Computed values

Q: What does DFT (r2SCAN) give for the 193Ir Mössbauer spectrum of CaRhIrGa2 (I-4m2)?
A: The electric quadrupole splitting at the iridium nucleus is 3.55 mm/s, the electric field gradient (EFG) Vzz at iridium nuclei is 23.0 ×10²¹ V/m² and the electric field gradient asymmetry η at the iridium nucleus is 0.00.

Q: What does DFT (r2SCAN) give for 193Ir Mössbauer spectroscopy of K4CoIr3S8 (R-3m)?
A: The electric quadrupole splitting at the iridium nucleus is 1.64 mm/s, the electric field gradient (EFG) Vzz at iridium nuclei is 9.78 ×10²¹ V/m² and the electric field gradient asymmetry η at the iridium nucleus is 0.74.

Q: What does r2SCAN+rVV10 give for 193Ir Mössbauer spectroscopy of Na2Ir(OH)6 (P-1)?
A: The electric quadrupole splitting at the iridium nucleus is -5.49 mm/s, the electric field gradient (EFG) Vzz at iridium nuclei is -33.4 ×10²¹ V/m² and the electric field gradient asymmetry η at the iridium nucleus is 0.63.

Q: What does DFT (r2SCAN) give for 193Ir Mössbauer spectroscopy of CoNi3Ir2 (Fddd)?
A: The electric quadrupole splitting at the iridium nucleus is -0.39 mm/s, the electric field gradient (EFG) Vzz at iridium nuclei is -2.29 ×10²¹ V/m² and the electric field gradient asymmetry η at the iridium nucleus is 0.82.